Computed values

r²SCAN gives LaIrB in P213, no. 198 a mass density of 10.49 g/cm^3, an E_compound − E_competing phases of 148 meV per atom, an energy of cohesion of 6.38 eV/atom and a N(EF) of 0.82 per eV per atom. Boltzmann equation in PET-MAD, on a structure that the potential relaxed and DFT didn't predicts that Na2SrCdSb2 in Pmc21, no. 26 (temperature: 300) has an off-diagonal fraction κOD/κL at room temperature (phonon Boltzmann transport, MLFF) of 19 %, a 4ph share of the total scattering rate of heat-carrying phonons at room temperature (phonon BTE with an ML potential) of 11 % and a Λ at κ_cum/κL = 0.5 (MLP-based phonon BTE, 300 K) of 8.5 nm. r²SCAN gives Ba4Sb2O in Cmcm a CBM effective mass of 0.27 m_0. linear response in PBEsol gives Ac4Bi3Po in Pm-3m, no. 221 a dimensionless e-ph coupling constant of 0.21. vdW-DF3-opt2 gives ZrSnTe in P4/nmm, no. 129 a mean atomic volume of 24.2 Å^3/atom. HSE06 predicts that Na2ZnSiTe4 in I-4, no. 82 has a theoretical minimum direct band gap of 2.56 eV. PBEsol gives Sc2H3 in Pn-3m, no. 224 a resistivity of a square wire of width 8 nm at room temperature of 59.8 μΩ-cm and a phonon-limited resistivity–density product at room temperature of 110.1 μΩ cm g/cm³. DD-RSH-CAM with spin-orbit coupling gives AgGaSiTe4 in I-4, no. 82 a theoretical Eg of 1.62 eV.